bare Ni(111) surface, ordered monolayer of the carboxylic acid C7H5F9O2 (R-COOH → RCOO* + ½ H2, R = 1H,1H,2H,2H-perfluorohexyl), 3.21 molecules per nm², 1 per cell; rev-vdW-DF2 (remark: this kind of calculation missed its lab check; such tilts were far too large); chain tilt with respect to the substrate normal: 43 deg
bare Ir(111) surface, ordered monolayer of the carboxylic acid C12H22O2 (R-COOH → RCOO* + ½ H2, R = undec-10-enyl), 5.24 molecules per nm², 1 per cell; rev-vdW-DF2 (remark: this kind of calculation missed its lab check; such tilts were far too large); chain tilt with respect to the substrate normal: 25 deg
bare m-ZrO2(001) surface, ordered monolayer of the thiol C10H5F17S (R-SH → RS* + H*, R = 1H,1H,2H,2H-perfluorodecyl, H* on a surface anion), 1.86 molecules per nm², 1 per cell; rev-vdW-DF2 (remark: this kind of calculation missed its lab check; such tilts were far too large); chain tilt with respect to the substrate normal: 64 deg
bare Au(111), ordered monolayer of the alcohol C10H5F17O (R-OH → RO* + ½ H2, R = 1H,1H,2H,2H-perfluorodecyl), 2.75 molecules per nm², 1 per cell; rev-vdW-DF2 (remark: this kind of calculation missed its lab check; such tilts were far too large; without the herringbone reconstruction); chain tilt with respect to the substrate normal: 48 deg
(0001) face of 4H-SiC fully covered with OH, one on each surface Si atom, ordered monolayer of the aminosilane C8H21NSi (O-H* + R-SiMe2(NMe2) → O-SiMe2R* + HNMe2, R = butyl), 3.05 molecules per nm², 1 per cell; rev-vdW-DF2 (remark: this kind of calculation missed its lab check; on the hexagonally stacked one of this polytype's two terraces; such tilts were far too large; the reference surface relaxed to a lower form); chain tilt with respect to the substrate normal: 20 deg
bare Al(111) surface, ordered monolayer of the thiol C6H5F9S (R-SH → RS* + ½ H2, R = 1H,1H,2H,2H-perfluorohexyl), 3.63 molecules per nm², 1 per cell; rev-vdW-DF2 (remark: this kind of calculation missed its lab check; such tilts were far too large); chain tilt with respect to the substrate normal: 38 deg
adsorbate-free AlN(10-10), ordered monolayer of the carboxylic acid C8H8O2 (R-COOH → RCOO* + H*, R = benzyl, H* on a surface anion), 3.24 molecules per nm², 1 per cell; rev-vdW-DF2 (remark: this kind of calculation missed its lab check; such tilts were far too large); chain tilt with respect to the substrate normal: 70 deg
bare TiC(100), ordered monolayer of the phosphonic acid C8H19O3P (R-PO(OH)2 → RPO3H* + ½ H2, R = octyl), 3.57 molecules per nm², 1 per cell; rev-vdW-DF2 (remark: this kind of calculation missed its lab check; such tilts were far too large); chain tilt with respect to the substrate normal: 52 deg
bare rutile SnO2(110), ordered monolayer of the carboxylic acid C12H24O2 (R-COOH → RCOO* + H*, R = undecyl, H* on a surface anion), 2.33 molecules per nm², 1 per cell; rev-vdW-DF2 (remark: this kind of calculation missed its lab check; sensitive to the slab's thickness; such tilts were far too large); chain tilt with respect to the substrate normal: 67 deg
bare Ti(0001), ordered monolayer of the amine C10H6F17N (R-NH2 → RNH2*, R = 1H,1H,2H,2H-perfluorodecyl), 2.69 molecules per nm², 1 per cell; rev-vdW-DF2 (remark: this kind of calculation missed its lab check; r2SCAN+rVV10's magnetism here may be an artefact; such tilts were far too large; without spin, though the layer may be magnetic); chain tilt with respect to the substrate normal: 51 deg
bare Ta(110) surface, ordered monolayer of the carboxylic acid C7H5F9O2 (R-COOH → RCOO* + ½ H2, R = 1H,1H,2H,2H-perfluorohexyl), 2.61 molecules per nm², 1 per cell; rev-vdW-DF2 (remark: this kind of calculation missed its lab check; such tilts were far too large; a carboxylate has bent over, and binds through its carbon too); chain tilt with respect to the substrate normal: 59 deg
bare Ag(111) surface, ordered monolayer of the carboxylic acid C12H25NO2 (R-COOH → RCOO* + ½ H2, R = 11-aminoundecyl), 4.63 molecules per nm², 1 per cell; rev-vdW-DF2 (remark: this kind of calculation missed its lab check; such tilts were far too large); chain tilt with respect to the substrate normal: 38 deg
Si(111), with one OH on each top Si atom, ordered monolayer of the silanetriol C10H7F17O3Si (O-H* + R-Si(OH)3 → O-Si(OH)2R* + H2O, R = 1H,1H,2H,2H-perfluorodecyl), 2.61 molecules per nm², 1 per cell; rev-vdW-DF2 (remark: this kind of calculation missed its lab check; such tilts were far too large; the silanes aren't cross-linked); chain tilt with respect to the substrate normal: 48 deg
bare Pt(111) surface, ordered monolayer of the carboxylic acid C13H23F3O2 (R-COOH → RCOO* + ½ H2, R = 12,12,12-trifluorododecyl), 5 molecules per nm², 1 per cell; rev-vdW-DF2 (remark: this kind of calculation missed its lab check; such tilts were far too large); chain tilt with respect to the substrate normal: 31 deg
bare Ru(0001) surface, ordered monolayer of the phosphonic acid C6H6F9O3P (R-PO(OH)2 → RPO3H* + ½ H2, R = 1H,1H,2H,2H-perfluorohexyl), 2.65 molecules per nm², 1 per cell; rev-vdW-DF2 (remark: this kind of calculation missed its lab check; such tilts were far too large); chain tilt with respect to the substrate normal: 61 deg
TiO2 (anatase, (101) surface, no adsorbates), ordered monolayer of the thiol C6HF5S (R-SH → RS* + H*, R = pentafluorophenyl, H* on a surface anion), 2.58 molecules per nm², 1 per cell; rev-vdW-DF2 (remark: this kind of calculation missed its lab check; such tilts were far too large); chain tilt with respect to the substrate normal: 63 deg